{"formula": "L12 Ni3Fe", "sg": "Pm-3m", "case": "-1% uniaxial strain along [110]", "xc": "SevenNet-0 (machine-learned potential)", "E_strained − E_unstrained [meV per atom]": 0.492, "uniaxial tensile stress (negative in compression) [GPa]": -1.475}
{"formula": "K2Na2HgAs2", "sg": "#166", "xc": "PBEsol+SOC", "electron band mass [mₑ]": 0.24}
{"formula": "C2GeSi7", "sg": "#44", "xc": "r2SCAN", "N(E) within ~0.2 eV of EF [states/eV per atom]": 0.045, "G_VRH [GPa]": 85.46, "Hill-averaged Young's modulus [GPa]": 207.1, "Poisson's ratio (Hill)": 0.212, "hardness (Vickers, empirical estimate) [GPa]": 12.90, "longitudinal acoustic velocity (polycrystalline average) [km/s]": 8.787}
{"formula": "Li2InBS4", "sg": "#82", "xc": "PBEsol", "bulk modulus K [GPa]": 51}